Co(tmeda)(CH3)Cl adsorbed on Al/Co-terminated CoAl(110), tmeda: tetramethylethylenediamine
functional: rev-vdW-DF2
remark: some starts fell apart, so it may be short-lived
d_Co–Cl of the adsorbed species: 2.38 angstrom